DFT results

Task: estimate the PET-OMat-S (machine-learned potential) result for Cu2Au (Immm).
Answer: ΔE_f -0.04 eV atom⁻¹

Task: estimate the hybrid DFT (HSE06) result for Nb2B3 (Imm2).
Answer: ΔE_f -0.64 eV atom⁻¹

Task: estimate the r²SCAN+SOC result for Ti2AgAl3 (Cmmm).
Answer: ΔE_f -0.37 eV atom⁻¹

Task: estimate the DFT (r2SCAN) result for PtZnSi (F-43m).
Answer: ΔE_f -0.46 eV atom⁻¹

Task: estimate the DFT (LDA) result for CdHg3STe3 (R3m).
Answer: ΔE_f -0.22 eV atom⁻¹

Q: What does PET-MAD-S 1.6 (machine-learned potential) give for Ir7Al (Fm-3m)?
A: The ΔE_f is -0.20 eV atom⁻¹.

Task: estimate the hybrid DFT (HSE06) result for SiGeO4 (Cm).
Answer: ΔE_f -2.29 eV atom⁻¹

Q: What does SCAN+rVV10 give for Sr2IrCu (R3m)?
A: The ΔE_f is -0.19 eV atom⁻¹.

Task: estimate the hybrid DFT (HSE06) result for ScAlRu2 (Fm-3m) (remark: doubtful: it includes the strain energy of another functional's geometry).
Answer: ΔE_f -0.70 eV atom⁻¹

Task: estimate the DFT-PBEsol result for Ru2AlSi2 (P-3m1).
Answer: ΔE_f -0.44 eV atom⁻¹

Task: estimate the rev-vdW-DF2 result for Ti2RhPtGe2 (P-6m2).
Answer: ΔE_f -0.73 eV atom⁻¹

Q: What does MACE-MPA-0 (machine-learned potential) give for Ta3Pt4 (I4/mmm)?
A: The ΔE_f is -0.67 eV atom⁻¹.